First-principles data

Within r²SCAN+rVV10, the etch step (*O)3SiF + FNO(g) → (*O)2SiF2 + *ONO (FNO breaking the Si-O back bond) on amorphous SiO₂ with 4.1 × 10¹⁴ F atoms/cm² (at the Si that starts bonded to F at 1.56, O at 1.61, O at 1.62 and O at 1.64 Å, whose 1.64 Å bond breaks, 1.45 nm² cell) (remark: not checked against measurements; one patch of a glass that a learned potential made; one site of one small amorphous model; the surface is metastable, as it has a lower form) is found to have a pre-reaction adsorption energy (negative = favorable) of -0.45 eV and an E(product) − E(separated reactants) of -1.29 eV.